DFT results

Rb2KV3Cl18 (Imm2) by hybrid DFT (HSE06) (remark: doubtful: it includes the strain energy of another functional's geometry) → energy of mixing from KVCl6 and RbVCl6 in the F-43m structure 0.198 meV/atom